First-principles data

## reaction Ru(tmm)(CO)3* → Ru(tmm)(CO)2* + CO* on Ru(0001) precovered with 10.1 O per nm², 1.59 nm² cell, tmm: trimethylenemethane
harmonic transition-state theory on optB88-vdW//rev-vdW-DF2 results
remark: the same calculation in rev-vdW-DF2 missed its lab check on clean surfaces' barriers; may be too fast, as any rise to the separated fragments isn't counted
log10 of the forward rate constant in s⁻¹ (200 °C): 9.9
log10 of the forward rate constant in s⁻¹ (300 °C): 10.4
log10 of the forward rate constant in s⁻¹ (400 °C): 10.8
log10 of the reaction probability per collision from the gas (300 °C, if the layer doesn't block it): 0.0

## the reaction MoF6* → MoF5* + F* on Mo(110) precovered with 14.3 Zn per nm², 1.12 nm² cell
harmonic transition-state theory on RPBE//rev-vdW-DF2 results
remark: DFT didn't follow the whole path; may be too fast, as any rise to the separated fragments isn't counted
log10 of the forward rate constant in s⁻¹ (200 °C): 0.2
log10 of the forward rate constant in s⁻¹ (300 °C): 2.2
log10 of the forward rate constant in s⁻¹ (400 °C): 3.7
log10 of the reaction probability per collision from the gas (300 °C): -5.0

## *CH₃CH(CH₃)OH → *CH₃CH(CH₂)OH + *H on Ir(111) predosed with fluorine to 11.6 atoms nm⁻², slab cell with a surface area of 1.03 nm²
harmonic transition-state theory on r2SCAN+rVV10//rev-vdW-DF2 results
remark: the same calculation in rev-vdW-DF2 missed its lab check on clean surfaces' barriers; may be too fast, as any rise to the separated fragments isn't counted
log10 of the forward rate constant in s⁻¹ (200 °C): 8.8
log10 of the forward rate constant in s⁻¹ (300 °C): 9.5
log10 of the forward rate constant in s⁻¹ (400 °C): 10.0

## surface reaction cyclo[BBB](ads) → BBB(ads) on Rh(211)
harmonic transition-state theory on r2SCAN+rVV10//rev-vdW-DF2 results
remark: the same calculation in rev-vdW-DF2 missed its lab check on barriers; the saddle has no imaginary mode on a rigid slab; the barrier may be too low, as DFT didn't follow the whole path; the slab's lower magnetic state isn't used
log10 of the forward rate constant in s⁻¹ (200 °C): 12.2
log10 of the forward rate constant in s⁻¹ (300 °C): 12.3
log10 of the forward rate constant in s⁻¹ (400 °C): 12.4